Calculated properties

Task: estimate the MGGAC result for BaGa2As2 [R-3m].
Answer: directionally averaged hole effective mass (harmonic mean) 0.132 m0

Q: What does PBEsol+D3 give for Cs2NaAuO [P4/mmm] (remark: doubtful)?
A: The directionally averaged hole effective mass (harmonic mean) is 1.081 m0.

Q: What does r²SCAN+D3(BJ) give for LuOH [R-3m]?
A: The directionally averaged hole effective mass (harmonic mean) is 0.823 m0.

Q: What does r²SCAN+D3(BJ) give for YHgNS [R-3m]?
A: The directionally averaged hole effective mass (harmonic mean) is 0.302 m0.